DFT results

α-cristobalite SiO2(101) with 4.9 single silanols per nm², band of the C-C stretch of CH bonded to two C and Ru (mixed with the bend of CH bonded to two C and Ru; the higher in wavenumber of 2 such; 2 modes per cell) at the reacting site before the step O-Ru(C5H5)* + H2O + H2O → O-Ru(OH)* + CpH + H2O (earlier: RuCp2 binds at O-H and loses Cp as CpH), 1.6 nm² cell | r2SCAN+rVV10 | d_avg of the bonds involved in the stretching mode 1.436 Å | Cartesian interatomic force constant along the bond 27.5 eV/Å² | assigned motion's contribution to the vibrational band 80 %